Calculated properties

* tetragonal AsCa2Cs2Sb (No. 99): r2SCAN meta-GGA cell volume per atom 40.4 Å³ per atom
* hexagonal zinc oxide (No. 186): GGA-PBEsol min. optical phonon freq. at Γ (imag. as negative) 30.05 cm⁻¹
* orthorhombic ordered Fe2As0.5P0.5 (No. 74): optB88-vdW (remark: not the ground state) magnetic moment per atom 1.04 μ_B/atom
* cubic Cl6Cs2LiTl (No. 225), +1.5% biaxial strain in the (001) plane: r2SCAN meta-GGA min. optical phonon freq. at Γ (imag. as negative) 42.31 cm⁻¹, average electronic part of the relative permittivity 3.157, directionally averaged long-wavelength refractive index 1.777
* trigonal C4HfMoSi2 (No. 156): SevenNet-l3i5 (machine-learned potential) (remark: doubtful: the cell is unstable against strain in DFT) Hill shear modulus 59.79 GPa, E_Hill 161.7 GPa, C11 306.9 GPa, C12 143.8 GPa, C13 105.9 GPa, C33 321.9 GPa
* NbCoSi (F-43m): rSCAN ΔHf -0.64 eV atom⁻¹
* triclinic Ge7Si4Sn (No. 1), +1.6% biaxial strain in the (001) plane: GGA-PBEsol min. optical phonon freq. at Γ (imag. as negative) 60.54 cm⁻¹
* tetragonal Al2CdZn2 (No. 139): r2SCAN meta-GGA D_calc 5.468 g cm⁻³, mean NN distance 2.615 angstrom, lattice parameter a 3.913 angstrom, length of lattice vector c 11.79 angstrom, average Cd-site bond length (8 nearest neighbors) 3.018 angstrom
* BaZn2InSn (I-4m2): GGA-PBEsol electronic DOS in a window of about ±0.2 eV centered on the Fermi energy 0.387 states/eV per atom, Hill shear modulus 28.50 GPa, E_Hill 71.71 GPa, C11 74.91 GPa, C12 25.37 GPa, C13 42.16 GPa
* rhombohedral AsCuSnTe (No. 160): PET-MAD-S 1.6 (machine-learned potential) ΔHf -0.13 eV atom⁻¹
* tetragonal ordered PbS0.2Se0.8 (No. 139): MACE-MPA-0 (machine-learned potential) B0 44 GPa
* Sb2OSTe (C2/m): SevenNet-0+D3(BJ) (machine-learned potential) Hill shear modulus 10.87 GPa, E_Hill 28.34 GPa, maximum phonon frequency at Γ (simulation cell) 535.8 cm⁻¹, Hill-averaged Poisson ratio 0.303
* tetragonal As3GaHf2 (No. 115): DFT-LDA electronic DOS in a window of about ±0.2 eV centered on the Fermi energy 0.338 states/eV per atom
* Mg2Sc6NO (Fm-3m): GGA-PBEsol longitudinal wave speed cL in a polycrystal 7.440 km s⁻¹, shear sound speed (polycrystalline) 4.492 km s⁻¹, elastic Debye temperature θD 566.8 K
* wurtzite Si0.5Ge0.5, at 1 GPa: PET-MAD-S 1.6 (machine-learned potential) cell volume per atom 21.2 Å³ per atom
* trigonal Ca2S3Sn (No. 164): DFT-LDA average electron effective mass 0.51 mₑ